Ti(NEtMe)4 adsorbed on bare Cu(111), coverage 0.67 per nm², intact | rev-vdW-DF2 | shortest bond length between an N atom of the adsorbate and an Cu atom of the surface 2.24 Å
SiMe2(NMe2)2 adsorbed on bare Cu2O(111), intact molecule, surface coverage 0.81 nm^-2 | r2SCAN+rVV10 (remark: the surface is metastable, as it has a lower form) | shortest bond length between an N atom of the adsorbate and an Cu atom of the surface 1.97 Å | largest adsorption-induced change in Si-N bond length 0.108 Å | largest adsorption-induced change in C-N bond length 0.050 Å | largest adsorption-induced change in Si-C bond length -0.019 Å